{"compound": "an O vacancy with 2 N in place of 2 O beside it near the interface of amorphous SiO2 on amorphous InGaZnO4", "system": "2.2 Å into the amorphous InGaZnO4 from interface 1", "method": "HSE06", "remark": "one site in one model; this method missed its lab check", "(+2/+1) charge transition level above the a-InGaZnO₄ VBM [eV]": 1.33}
{"compound": "cristobalite-like GeSe₂", "space_group": "I-42d", "system": "Pdᵢ center", "method": "DD-RSH-CAM", "remark": "a lower state may be missing; less sure for a partly filled d or f shell; this method missed its lab check", "(+/0) defect level above the top of the valence band [eV]": 1.54, "(+/0) defect level below the bottom of the conduction band [eV]": 1.31}
{"compound": "amorphous Ga-Zn oxide (Ga:Zn = 1:5)", "system": "Zn atom (bonded to 3 O and 1 H; to 4 O without the defect; 1.90 Å from the defect) at an O vacancy holding two H (charge +2; as one H on metal and a hydroxyl; the missing O was bonded to 2 Ga and 1 Zn; nearest metals Ga at 1.7 Å, Zn at 2.0 Å, Ga at 2.9 Å, Zn at 3.0 Å and Ga at 3.3 Å)", "method": "LAK on r2SCAN geometries", "remark": "such values missed their lab check; a learned potential made the glass", "⁶⁷Zn quadrupole coupling C_Q (eQV_zz/h) [MHz]": 27.6}
{"compound": "H abstraction from HCHO* forming HCO* and H* on Ru(0001) functionalized with 2.5 acac per nm²", "system": "1.59 nm² cell, acac: acetylacetonate", "method": "optB88-vdW//rev-vdW-DF2", "remark": "the same calculation in rev-vdW-DF2 missed its lab check on clean surfaces' barriers; any barrier to entering the layer is left out", "E_a,app (from the gas-phase reactant) [eV]": -0.79}
{"compound": "rhombohedral AlLaO₃", "space_group": "R-3c", "system": "B_La center, each chemical potential set to the energy per atom of the pure element", "method": "rev-vdW-DF2 with HSE06 band edges", "remark": "a lower state may be missing; not checked against measurements", "formation energy with the Fermi level at midgap [eV]": 6.03, "equilibrium charge state for a mid-gap Fermi level [e]": 0.00}
{"compound": "β-phase Si₃N₄ (0001) surface with areal densities of 6.0 NH₂/nm² and 6.0 NH/nm²", "system": "band of the antisymmetric Si-N stretch of NH bonded to two Si (2 modes per cell) at the reacting site before the step N-H* + MoF6 → N-MoF5* + HF, lateral cell size 1.5 nm²", "method": "r2SCAN+rVV10", "remark": "not checked against measurements; other bonds also changed, which the equation doesn't show; less sure, as it couples to atoms that were held", "IR intensity per cell with the field normal to the surface [km/mol]": 6.4}
{"compound": "quartz (SiO₂)", "space_group": "P3₂21", "system": "Fᵢ center, total magnetic moment 0 μB for q = +1 and 1 μB for q = 0, metastable configuration at q = 0", "method": "HSE06", "remark": "the same atoms are lower as another defect; a lower electronic state was found; such barriers missed their lab check, and real ones can be far lower", "Marcus barrier for electron capture in charge state +1 [eV]": 0.72, "classical hole-capture energy barrier from the crossing of the configuration-coordinate curves, initial charge 0 [eV]": 0.34, "ΔE_b for h⁺ capture (Marcus), initial charge state 0 [eV]": 0.41}
{"compound": "monoclinic ZrO2", "space_group": "P21/c", "system": "Cd on Zr's site, net spin 1 μB at charge +1 and 0 μB at charge 0", "method": "HSE06", "remark": "the same atoms are lower as another defect; such barriers missed their lab check, and real ones can be far lower", "classical electron capture barrier at charge +1 from the configuration coordinate diagram [eV]": 2.40}
{"compound": "gaseous HfCp2H", "system": "name: bis(cyclopentadienyl)hydridohafnium", "method": "binary-encounter-Bethe (BEB) theory on G0W0 levels//ωB97X-D3(BJ)", "remark": "not checked against measurements", "Maxwellian electron-impact ionization rate coefficient at T_e = 2 eV [m³/s]": 2.6e-15, "Maxwellian electron-impact ionization rate coefficient at T_e = 3 eV [m³/s]": 1.3e-14, "Maxwellian electron-impact ionization rate coefficient at T_e = 5 eV [m³/s]": 6e-14, "Maxwellian electron-impact ionization rate coefficient at T_e = 10 eV [m³/s]": 2.5e-13}
{"compound": "C", "space_group": "Fd-3m", "system": "Si on C's site next to interstitial H, net spin 1 μB at charge 0 and 0 μB at charge -1, in a metastable form at charge -1", "method": "DD-r2SCAN + one-dimensional multiphonon theory with HSE06 coupling", "remark": "the pair isn't bound at some charges; other routes probably dominate; such values missed their lab check badly, and real capture can be far faster", "direct non-radiative multiphonon capture cross-section for electrons at 300 K, defect initially in charge state 0 [cm²]": 1.1e-23}
{"compound": "a-Al₃O₃N", "system": "reaction Al-N + H2 → Al-H + H-N of one molecule with one Al-N bond, arithmetic mean across 3 typical bonds", "method": "r2SCAN+rVV10", "remark": "this method missed its lab check on reaction energies; a learned potential made the glass; the search is unsure in glasses with a metal; at some sites the attacked bond doesn't fully break", "energy of the product minus that of the free molecule plus the empty glass [eV]": 1.89}
{"compound": "hydroxylated α-Al₂O₃(0001) surface with 15.3 bridging OH groups per nm²", "system": "band of the symmetric C-H stretch of CH3 bonded to Si (3 modes per cell) at the reacting site before the step O-SiMe3* + AlMe3 → O-AlMe2* + SiMe4 (earlier: SiMe3(NMe2) binds at O-H and loses NMe2 as HNMe2), lateral cell size 1.4 nm²", "method": "rev-vdW-DF2", "average bond length for the stretching mode [Å]": 1.104}